We ran HSE06 on C6Mo3TaTi4 [#1] and found that its calculated energy gap is 0.00 eV.

When Co2Si2W (1 0 0) [#139] (7.0 Å thick film) is calculated with PBEsol, the calculated energy gap is 0.00 eV.

We ran HSE06 on AlBCu2Se4 (1 0 0) [#82] (10.8 Å thick film) and found that its calculated energy gap is 1.15 eV.

When Ba2PtSi (11-20) [#160] (8.6 Å thick film) is calculated with HSE06, the calculated energy gap is 0.00 eV.